Calculated properties

Q: What does r²SCAN+rVV10 give for C8H20Cl2N2O3Pt (P-1)?
A: The electron density of states mass is 3.8 m_e, the effective density of conduction states at 300 K is 1.8e+20 per cm³, the distance to the next conduction band is 0.14 eV, the hole mass is 23 m_e, the hole density of states mass is 11 m_e and the effective density of valence states at 300 K is 8.9e+20 per cm³.

Task: estimate the r²SCAN result for Ba2Cu3F12 (P-1).
Answer: electron density of states mass 5.1 m_e, effective density of conduction states at 300 K 2.9e+20 per cm³, distance to the next conduction band of its spin 0.45 eV, hole mass 2.5 m_e, hole density of states mass 7.3 m_e and effective density of valence states at 300 K 5e+20 per cm³

Task: estimate the r²SCAN+rVV10 result for KCu2OsBr8 (P-1).
Answer: electron density of states mass 2.9 m_e, effective density of conduction states at 300 K 1.3e+20 per cm³, distance to the next conduction band of its spin 0.14 eV, hole mass 4.9 m_e, hole density of states mass 8.2 m_e and effective density of valence states at 300 K 5.9e+20 per cm³

Task: estimate the r²SCAN+rVV10 result for (C6H18N2)Cl2 (P-1).
Answer: electron density of states mass 1.3 m_e, effective density of conduction states at 300 K 3.9e+19 per cm³, distance to the next conduction band 0.89 eV, hole mass 9.1 m_e, hole density of states mass 18 m_e and effective density of valence states at 300 K 1.9e+21 per cm³

Q: What does r²SCAN give for bismuth(III) fluoride (BiF3) (Pnma)?
A: The electron density of states mass is 5.2 m_e, the effective density of conduction states at 300 K is 2.9e+20 per cm³, the distance to the next conduction band is 0.00 eV, the hole mass is 3.3 m_e, the hole density of states mass is 5.9 m_e and the effective density of valence states at 300 K is 3.6e+20 per cm³.

Q: What does r²SCAN+rVV10 give for C12H24AgI3S6 (C2/m)?
A: The electron density of states mass is 17 m_e, the effective density of conduction states at 300 K is 1.8e+21 per cm³, the distance to the next conduction band is 2.42 eV, the hole mass is 12 m_e, the hole density of states mass is 7.7 m_e and the effective density of valence states at 300 K is 5.4e+20 per cm³.

Q: What does r²SCAN give for Y6CrSi2S14 (P1)?
A: The electron density of states mass is 2.8 m_e, the effective density of conduction states at 300 K is 1.2e+20 per cm³, the distance to the next conduction band of its spin is 0.03 eV, the hole mass is 14 m_e, the hole density of states mass is 8.6 m_e and the effective density of valence states at 300 K is 6.3e+20 per cm³.

Q: What does r²SCAN give for TiIrZnAl (F-43m)?
A: The electron density of states mass is 2.8 m_e, the effective density of conduction states at 300 K is 1.1e+20 per cm³, the distance to the next conduction band is 0.34 eV, the hole mass is 0.82 m_e, the hole density of states mass is 3.9 m_e and the effective density of valence states at 300 K is 1.9e+20 per cm³.

Task: estimate the r²SCAN+U result for PbNiUO6 (P312).
Answer: electron density of states mass 2.0 m_e, effective density of conduction states at 300 K 7e+19 per cm³, distance to the next conduction band of its spin 0.43 eV, hole mass 2.9 m_e, hole density of states mass 8.8 m_e and effective density of valence states at 300 K 6.5e+20 per cm³

Task: estimate the r²SCAN+U result for 9R-barium manganese trioxide (R-3m).
Answer: electron density of states mass 15 m_e, effective density of conduction states at 300 K 1.4e+21 per cm³, distance to the next conduction band of its spin 0.00 eV, hole mass 3.2 m_e, hole density of states mass 2.7 m_e and effective density of valence states at 300 K 1.1e+20 per cm³

Task: estimate the r²SCAN+rVV10 result for HgPaCl4 (Imma).
Answer: electron density of states mass 4.5 m_e, effective density of conduction states at 300 K 2.4e+20 per cm³, distance to the next conduction band of its spin 0.06 eV, distance to the conduction bottom of the other spin 0.49 eV, hole density of states mass 13 m_e and effective density of valence states at 300 K 1.2e+21 per cm³

Task: estimate the r²SCAN result for Ca6P2NCl3 (C2/m).
Answer: electron density of states mass 1.3 m_e, effective density of conduction states at 300 K 3.7e+19 per cm³, distance to the next conduction band 0.38 eV, hole mass 3.8 m_e, hole density of states mass 7.8 m_e and effective density of valence states at 300 K 5.5e+20 per cm³

Q: What does r²SCAN give for KNbS2 (P63/mmc)?
A: The electron density of states mass is 4.1 m_e, the effective density of conduction states at 300 K is 2.1e+20 per cm³, the distance to the next conduction band is 0.00 eV, the hole mass is 0.56 m_e, the hole density of states mass is 0.55 m_e and the effective density of valence states at 300 K is 1e+19 per cm³.

Task: estimate the r²SCAN+rVV10 result for C17H18BrO2P (P-1).
Answer: electron density of states mass 4.8 m_e, effective density of conduction states at 300 K 2.6e+20 per cm³, distance to the next conduction band 0.02 eV, hole mass 14 m_e, hole density of states mass 8.5 m_e and effective density of valence states at 300 K 6.2e+20 per cm³

Task: estimate the r²SCAN result for Tl3Zn2F7 (I4/mmm).
Answer: electron density of states mass 2.3 m_e, effective density of conduction states at 300 K 8.5e+19 per cm³, distance to the next conduction band 0.05 eV, hole mass 2.0 m_e, hole density of states mass 4.5 m_e and effective density of valence states at 300 K 2.4e+20 per cm³

Q: What does r²SCAN give for Fr2Sn(NH2)6 (P-3)?
A: The electron density of states mass is 0.35 m_e, the effective density of conduction states at 300 K is 5.1e+18 per cm³, the distance to the next conduction band is 2.02 eV, the hole mass is 3.1 m_e, the hole density of states mass is 6.1 m_e and the effective density of valence states at 300 K is 3.8e+20 per cm³.

Q: What does r²SCAN give for K2CaMgF6 (P4/mmm)?
A: The electron density of states mass is 0.54 m_e, the effective density of conduction states at 300 K is 1e+19 per cm³, the distance to the next conduction band is 2.14 eV, the hole mass is 9.6 m_e, the hole density of states mass is 18 m_e and the effective density of valence states at 300 K is 1.9e+21 per cm³.

Q: What does r²SCAN give for Na2CaNbF8 (I-4m2)?
A: The electron density of states mass is 7.7 m_e, the effective density of conduction states at 300 K is 5.4e+20 per cm³, the distance to the next conduction band of its spin is 2.35 eV, the distance to the conduction bottom of the other spin is 0.62 eV, the hole mass is 27 m_e and the hole density of states mass is 16 m_e.

Q: What does r²SCAN+rVV10 give for CdIn2F4 (I4/mmm)?
A: The electron density of states mass is 0.74 m_e, the effective density of conduction states at 300 K is 1.6e+19 per cm³, the distance to the next conduction band is 0.08 eV, the hole mass is 0.58 m_e, the hole density of states mass is 2.0 m_e and the effective density of valence states at 300 K is 7.3e+19 per cm³.

Q: What does r²SCAN give for orthorhombic barium silicide (Pnma)?
A: The electron density of states mass is 1.2 m_e, the effective density of conduction states at 300 K is 3.2e+19 per cm³, the distance to the next conduction band is 0.00 eV, the hole mass is 0.67 m_e, the hole density of states mass is 1.0 m_e and the effective density of valence states at 300 K is 2.6e+19 per cm³.

Q: What does r²SCAN give for PbTc(PO4)2 (C2/m)?
A: The electron density of states mass is 5.1 m_e, the effective density of conduction states at 300 K is 2.8e+20 per cm³, the distance to the next conduction band of its spin is 0.22 eV, the hole mass is 5.2 m_e, the hole density of states mass is 6.8 m_e and the effective density of valence states at 300 K is 4.5e+20 per cm³.

Task: estimate the r²SCAN result for Bi2RuO5 (P21/c).
Answer: electron density of states mass 7.8 m_e, effective density of conduction states at 300 K 5.5e+20 per cm³, distance to the next conduction band of its spin 0.00 eV, hole mass 0.87 m_e, hole density of states mass 3.0 m_e and effective density of valence states at 300 K 1.3e+20 per cm³

Task: estimate the r²SCAN+rVV10 result for C20H14Br2O2 (P-1).
Answer: electron density of states mass 7.5 m_e, effective density of conduction states at 300 K 5.2e+20 per cm³, distance to the next conduction band 0.01 eV, hole mass 11 m_e, hole density of states mass 8.1 m_e and effective density of valence states at 300 K 5.8e+20 per cm³

Task: estimate the r²SCAN+rVV10 result for K2CaMgBr6 (P21/c).
Answer: electron density of states mass 0.34 m_e, effective density of conduction states at 300 K 5.1e+18 per cm³, distance to the next conduction band 0.29 eV, hole mass 8.3 m_e, hole density of states mass 16 m_e and effective density of valence states at 300 K 1.6e+21 per cm³

Task: estimate the r²SCAN result for AgCuZnF6 (P-31c).
Answer: electron density of states mass 15 m_e, effective density of conduction states at 300 K 1.5e+21 per cm³, distance to the next conduction band of its spin 0.08 eV, hole mass 3.4 m_e, hole density of states mass 4.8 m_e and effective density of valence states at 300 K 2.6e+20 per cm³

Q: What does r²SCAN+rVV10 give for K2BaSn2S4 (C2/m)?
A: The electron density of states mass is 0.67 m_e, the effective density of conduction states at 300 K is 1.4e+19 per cm³, the distance to the next conduction band is 1.08 eV, the hole mass is 0.65 m_e, the hole density of states mass is 3.1 m_e and the effective density of valence states at 300 K is 1.3e+20 per cm³.

Task: estimate the r²SCAN result for Li2AcBS4 (I-42m).
Answer: electron density of states mass 0.45 m_e, effective density of conduction states at 300 K 7.7e+18 per cm³, distance to the next conduction band 2.17 eV, hole mass 0.84 m_e, hole density of states mass 0.83 m_e and effective density of valence states at 300 K 1.9e+19 per cm³

Q: What does r²SCAN give for Ra2CmOsO6 (Fm-3m)?
A: The electron density of states mass is 0.94 m_e, the effective density of conduction states at 300 K is 2.3e+19 per cm³, the distance to the next conduction band of its spin is 1.01 eV, the distance to the conduction bottom of the other spin is 2.63 eV, the hole mass is 2.3 m_e and the hole density of states mass is 6.8 m_e.

Task: estimate the r²SCAN+rVV10 result for C18H14F4I2N2S2 (P-1).
Answer: electron density of states mass 7.1 m_e, effective density of conduction states at 300 K 4.7e+20 per cm³, distance to the next conduction band 0.07 eV, hole mass 5.7 m_e, hole density of states mass 7.9 m_e and effective density of valence states at 300 K 5.6e+20 per cm³

Q: What does r²SCAN+rVV10 give for CaMg2Sb2 (P-3m1)?
A: The electron density of states mass is 1.1 m_e, the effective density of conduction states at 300 K is 2.9e+19 per cm³, the distance to the next conduction band is 1.10 eV, the hole mass is 0.33 m_e, the hole density of states mass is 0.41 m_e and the effective density of valence states at 300 K is 6.6e+18 per cm³.

Q: What does r²SCAN+rVV10 give for Na3Nd2HoSe6 (C2/m)?
A: The electron density of states mass is 1.3 m_e, the effective density of conduction states at 300 K is 3.6e+19 per cm³, the distance to the next conduction band is 0.36 eV, the hole mass is 1.0 m_e, the hole density of states mass is 2.1 m_e and the effective density of valence states at 300 K is 7.6e+19 per cm³.

Task: estimate the r²SCAN+U result for LiCoP2O7 (P21).
Answer: electron density of states mass 10 m_e, effective density of conduction states at 300 K 8.3e+20 per cm³, distance to the next conduction band of its spin 0.20 eV, hole mass 7.6 m_e, hole density of states mass 12 m_e and effective density of valence states at 300 K 1e+21 per cm³